RPBE run on rh-In₂O₃(101̄1) slab, 6.9 Å film finished: surface energy per unit area = 0.72 J/m²
BLYP run on alpha-Ga₂O₃(0001) slab, 6.7 Å film (remark: doubtful: it includes the strain energy of another functional's geometry) finished: surface energy per unit area = 0.88 J/m²
PBEsol run on GeSb₂Se₂Te₂(101̄1) slab (R3̄m, no. 166), 7.1 Å film finished: surface energy per unit area = 0.30 J/m²
SevenNet-l3i5 (machine-learned potential) run on MoW₂(100) slab (C2/m, no. 12), 9.5 Å film finished: surface energy per unit area = 4.34 J/m²
PET-MAD-S 1.6 (machine-learned potential) run on AlInPAs(112̄0) slab (P3m1, no. 156), 8.2 Å film finished: surface energy per unit area = 0.63 J/m²
rSCAN run on tetragonal rutile SnO₂(100) slab, 11.9 Å film (remark: doubtful: it includes the strain energy of another functional's geometry) finished: surface energy per unit area = 1.53 J/m²
SevenNet-0 (machine-learned potential) run on TiHfN₂(112̄0) slab (P6̄m2, no. 187), 4.5 Å film finished: surface energy per unit area = 2.26 J/m²
MACE-MPA-0 (machine-learned potential) run on Al₂O₃(112̄0) slab (R3̄, no. 148), 9.6 Å film finished: surface energy per unit area = 1.59 J/m² [measured: Al2O3 (phase not stated): mean surface energy = 0.905 J/m² (face)]
PBE run on Ag₂Ni₅(100) slab (C2/m, no. 12), 5.1 Å film finished: surface energy per unit area = 1.42 J/m²
PET-OMat-S (machine-learned potential) run on η-Ni₃Ti(0001) slab, 10.3 Å film finished: surface energy per unit area = 2.07 J/m²
PBE run on wurtzite MgTe(101̄0) slab, 7.9 Å film (remark: doubtful: it includes the strain energy of another functional's geometry) finished: surface energy per unit area = 0.31 J/m²
PET-OMAD-S (machine-learned potential) run on HgMgS₂(110) slab (P4/mmm, no. 123), 16.3 Å film finished: surface energy per unit area = 0.29 J/m²
r2SCAN run on LuCsS₂(112̄0) slab (R3̄m, no. 166), 8.1 Å film finished: surface energy per unit area = 0.53 J/m²
PBE run on löllingite-type RuAs₂(010) slab, 15.4 Å film (remark: doubtful: it includes the strain energy of another functional's geometry) finished: surface energy per unit area = 1.31 J/m²
EAM (force field) run on D022 Al₃Ti(100) slab (I4/mmm, no. 139), 7.6 Å film finished: surface energy per unit area = 0.99 J/m²
r2SCAN run on GaAl2N3 (P-3m1), (11-20) surface, 5.8 Å film finished: surface energy per unit area = 2.81 J/m²
PBEsol run on Sn₂Ag(110) slab (I4/mmm, no. 139), 6.8 Å film finished: surface energy per unit area = 0.59 J/m²
MACE-MPA-0 (machine-learned potential) run on ZrO₂(100) slab (C2/m, no. 12), 12.6 Å film finished: surface energy per unit area = 0.81 J/m² [measured: ZrO2 (monoclinic, P21/c): mean surface energy = 2.9 J/m² (surface enthalpy, hydrated surface, averaged over facets, calorimetry on nanoparticles)]
r²SCAN+SOC run on PtPdSbI(112̄0) slab (P3m1, no. 156), 4.2 Å film (remark: doubtful: it includes the strain energy of another functional's geometry) finished: surface energy per unit area = 0.31 J/m²
PET-OMAD-S (machine-learned potential) run on alpha-Nb₂C(100) slab (Pnma, no. 62), 16.3 Å film finished: surface energy per unit area = 2.97 J/m²
PBEsol run on ZrWTe8 (P422), (100) surface, 6.5 Å film finished: surface energy per unit area = 0.22 J/m²
PBE run on CdGeN₂(112̄0) slab (P3m1, no. 156), 4.9 Å film (remark: doubtful: it includes the strain energy of another functional's geometry) finished: surface energy per unit area = 0.73 J/m²
PBE run on PdF₂(001) slab (Pa3̄, no. 205), 10.5 Å film (remark: doubtful: it includes the strain energy of another functional's geometry) finished: surface energy per unit area = -0.50 J/m²
r²SCAN+rVV10 run on ThCl4 (I41/amd), (110) surface, 11.9 Å film (remark: doubtful: it includes the strain energy of another functional's geometry) finished: surface energy per unit area = 0.42 J/m²
PBE+D3(BJ)-ATM run on wurtzite AlAs(112̄0) slab, 12.0 Å film finished: surface energy per unit area = 0.86 J/m²
BLYP run on rutile WO₂(100) slab, 5.0 Å film (remark: doubtful: it includes the strain energy of another functional's geometry) finished: surface energy per unit area = 1.62 J/m²
MEAM (force field) run on Cu₅Ni(010) slab (C2/m, no. 12), 15.1 Å film finished: surface energy per unit area = 1.44 J/m²
LDA run on NiAs-type CuSn(101̄0) slab (P6₃/mmc, no. 194), 3.6 Å film (remark: doubtful: it includes the strain energy of another functional's geometry) finished: surface energy per unit area = 0.86 J/m²
PBE run on CuInSSe (P3m1), (11-20) surface, 6.0 Å film finished: surface energy per unit area = 0.26 J/m²
r2SCAN run on MoWN(110) slab (Imma, no. 74), 6.0 Å film finished: surface energy per unit area = 2.88 J/m²
PET-OMat-S (machine-learned potential) run on Al₂NiCo(010) slab (Pmc2₁, no. 26), 4.9 Å film finished: surface energy per unit area = 1.44 J/m²
r2SCAN run on ZnCdSeTe(112̄0) slab (R3m, no. 160), 10.9 Å film (remark: doubtful: it includes the strain energy of another functional's geometry) finished: surface energy per unit area = 0.34 J/m²